DFT results

Calculations on the reaction Si-O + NH3 → Si-NH2 + H-O of one molecule with one Si-O bond in a-SiOₓ (x = 1.75, Si$_{40}$O$_{70}$ model) (mean over 3 typical bonds) with r2SCAN+rVV10 (remark: barely checked against measurements; the glass is a bond-switching model; probably about 0.2 eV too low, to judge by coupled cluster on molecules; at some sites the attacked bond doesn't fully break) yield a relative TS energy ΔE$_{TS}$ (w.r.t. the gas-phase reactant and guest-free glass) of 1.86 eV.
With rev-vdW-DF2//r2SCAN+rVV10, we obtain for the reaction Hf(NMe2)4 → Hf(NMe2)3* + NMe2* (Hf(NMe2)4 = tetrakis(dimethylamido)hafnium) at a full inhibitor layer of methanesulfonic acid (bound by MeSO3H → CH3SO3* + ½ H2; 6.1 per nm²), less one molecule per cell, on clean W(110) surface (1.48 nm² cell) (remark: not checked against measurements; a lower path may exist; from a constrained structure, not a true saddle; the inhibitors move aside, over an unknown barrier) a transition-state energy relative to the separated reactants of 2.90 eV and an E$_{TS}$(inhibited) − E$_{TS}$(uninhibited), each at its best site of 5.90 eV.
With rev-vdW-DF2//r2SCAN+rVV10, we obtain for the reaction Ru(EtCp)2 → C14H17Ru* + H* (by C-H scission; Ru(EtCp)2 = bis(ethylcyclopentadienyl)ruthenium) at a full inhibitor layer of butanal (bound by butanal → C4H7O* + ½ H2; 5.9 per nm²), less one molecule per cell, on clean Mo(110) surface (1.54 nm² cell) (remark: not checked against measurements) a transition-state energy relative to the separated reactants of 1.45 eV, an activation energy from the adsorbed state of 2.06 eV, an E$_{TS}$(inhibited) − E$_{TS}$(uninhibited), each at its best site of 4.15 eV and an E(adsorbed products) − E(separated reactants) of 0.72 eV.
Calculations on the reaction O-H* + WCl5 → O-WCl4* + HCl at a full inhibitor layer of bis(dimethylamino)dimethylsilane (bound by SiMe2(NMe2)2 + H* → SiC4H12N* + C2H7N; 2.1 per nm²) on amorphous SiO$_2$ with 4.1 OH/nm² (1.45 nm² cell) with HSE06-D3(BJ)//r2SCAN+rVV10 (remark: not checked against measurements; an unconfirmed saddle; one patch of a glass that a learned potential made; the slab has a lower form) yield a transition-state energy relative to the separated reactants of 0.04 eV, an activation energy from the adsorbed state of 1.14 eV and an E$_{TS}$(inhibited) − E$_{TS}$(uninhibited), each at its best site of 0.60 eV.
With HSE06-D3(BJ)//r2SCAN+rVV10, we obtain for the reaction O-[C4H12NSi]* + HfCp(NMe2)3 → O-Hf(C5H5)(NMe2)2* + [C4H12NSi]NMe2 (HfCp(NMe2)3 = (cyclopentadienyl)tris(dimethylamido)hafnium) at a full inhibitor layer of bis(dimethylamino)dimethylsilane (bound by SiMe2(NMe2)2 + H* → SiC4H12N* + C2H7N; 1.7 per nm²) on amorphous HfO2 with 6.7 OH per nm² (1.19 nm² cell) (remark: not checked against measurements; a higher saddle may lie on the way; an unconfirmed saddle; one patch of a glass that a learned potential made; other bonds change too) a transition-state energy relative to the separated reactants of 1.30 eV and an activation energy from the adsorbed state of 2.19 eV.
With HSE06-D3(BJ)//r2SCAN+rVV10, we obtain for the reaction [C2H3O2]* + Ru(tmm)(CO)3 → [C2H3O2]Ru(tmm)(CO)2* + CO (Ru(tmm)(CO)3 = tricarbonyl(trimethylenemethane)ruthenium) at a full inhibitor layer of acetic acid (bound by AcOH + OH* → C2H3O2* + H2O; 5.6 per nm²), less one molecule per cell, on Cu$_2$O(100) with bridging OH at an areal density of 5.6/nm², standing in for copper's native oxide (1.43 nm² cell) (remark: not checked against measurements; an unconfirmed saddle) a transition-state energy relative to the separated reactants of 1.48 eV and an activation energy from the adsorbed state of 2.19 eV.
With HSE06-D3(BJ)//r2SCAN+rVV10, we obtain for the reaction [C4H12NSi]* + Ru(tmm)(CO)3 → [C4H12NSi]Ru(tmm)(CO)2* + CO (Ru(tmm)(CO)3 = tricarbonyl(trimethylenemethane)ruthenium) at a full inhibitor layer of bis(dimethylamino)dimethylsilane (bound by SiMe2(NMe2)2 + H* → SiC4H12N* + C2H7N; 2.0 per nm²), less one molecule per cell, on amorphous TiO$_2$ with 4.1 OH/nm² (1.46 nm² cell) (remark: not checked against measurements; an unconfirmed saddle; one patch of a glass that a learned potential made) a transition-state energy relative to the separated reactants of 1.40 eV and an activation energy from the adsorbed state of 2.29 eV.
Calculations on the reaction Zr-O + H2O → Zr-OH + H-O of one molecule with one Zr-O bond in vitreous ZrSiO$_4$ (mean over 3 typical bonds) with PBE0-D3(BJ) on r2SCAN+rVV10 geometries (remark: barely checked against measurements; a learned potential made the glass; probably about 0.2 eV too low, to judge by coupled cluster on molecules; the search is unsure in glasses with a metal; at some sites the attacked bond doesn't fully break; at some sites a higher saddle may lie on the way; at some sites it includes a lasting rearrangement of the glass) yield a relative TS energy ΔE$_{TS}$ (w.r.t. the gas-phase reactant and guest-free glass) of 1.28 eV.
With rev-vdW-DF2//r2SCAN+rVV10, we obtain for the reaction [C5HF6O2]* + HfCp(NMe2)3 → NMe2* + [C5HF6O2]Hf(C5H5)(NMe2)2* (HfCp(NMe2)3 = (cyclopentadienyl)tris(dimethylamido)hafnium) at a full inhibitor layer of hexafluoroacetylacetone (enol) (bound by Hhfac → C5HO2F6* + ½ H2; 2.7 per nm²) on bare Cu(111) (1.48 nm² cell) (remark: not checked against measurements; from a constrained structure, not a true saddle) a transition-state energy relative to the separated reactants of 1.77 eV and an activation energy from the adsorbed state of 2.30 eV.
With HSE06-D3(BJ)//r2SCAN+rVV10, we obtain for the reaction O-[C4H12NSi]* + MoOCl4 → O-MoCl4(O[C4H12NSi])* at a full inhibitor layer of bis(dimethylamino)dimethylsilane (bound by SiMe2(NMe2)2 + H* → SiC4H12N* + C2H7N; 1.8 per nm²) on amorphous Al$_2$O$_3$ with 7.2 OH/nm² (1.11 nm² cell) (remark: not checked against measurements; from a constrained structure, not a true saddle; one patch of a glass that a learned potential made; the slab has a lower form) a transition-state energy relative to the separated reactants of 0.92 eV.
Calculations on the reaction HfCl4 → HfCl3* + Cl* at a full inhibitor layer of 3-hexyne (bound by hexyne → C6H9* + H*; 2.6 per nm²) on bare C54-phase TiSi$_2$(001) (1.57 nm² cell) with optB88-vdW//r2SCAN+rVV10 (remark: not checked against measurements; an unconfirmed saddle; other bonds change too; the slab has a lower form) yield a transition-state energy relative to the separated reactants of 0.78 eV, an activation energy from the adsorbed state of 1.33 eV and an E$_{TS}$(inhibited) − E$_{TS}$(uninhibited), each at its best site of 3.99 eV.
With PBE0-D3(BJ) on r2SCAN+rVV10 geometries, we obtain for the reaction Si-H + H2O → Si-OH + H2 of one molecule with one Si-H bond in silicon-rich hydrogenated amorphous silicon nitride (SiN:H) with 13% H (modelled as Si52N56H16) (at one 1.48 Å bond picked as typical, with the attacked Si bonded to 1 H, 2 N and 1 Si, and the leaving H to 1 Si) (remark: barely checked against measurements; the glass is a bond-switching model; probably about 0.2 eV too low, to judge by coupled cluster on molecules) a relative TS energy ΔE$_{TS}$ (w.r.t. the gas-phase reactant and guest-free glass) of 1.39 eV and a reaction barrier measured from the molecule's most stable state beside the bond of 1.53 eV.